GGA-PBEsol run on Ba₃Al₂SnO₈ (space group Cm, #8) finished: mean distance d_avg of the 5 nearest atoms from the Sn site = 2.155 Å
GGA-PBE run on HfSnO4 (space group P21/m) finished: mean distance d_avg of the 5 nearest atoms from the Sn site = 2.116 Å